{"formula": "orthorhombic RbGe₂Cl₅", "sg": "Ama2", "xc": "a learned potential, which relaxed it where DFT didn't", "volume, as a learned potential alone relaxes it [Å³ per atom]": 28.73, "formation energy, as a learned potential alone relaxes it [eV per atom]": -1.241, "energy above rivals, as a learned potential alone relaxes it [meV per atom]": 63}
{"formula": "CuAsSe", "sg": "Pnma", "xc": "HSE", "computed band gap [eV]": 0.14}
{"formula": "ScZrTe2", "sg": "P63/mmc", "xc": "r²SCAN", "formation energy [eV per atom]": -1.15}
{"formula": "tetragonal TlBaO₂Br", "sg": "P4mm", "xc": "r2SCANh", "formation energy [eV per atom]": -1.66}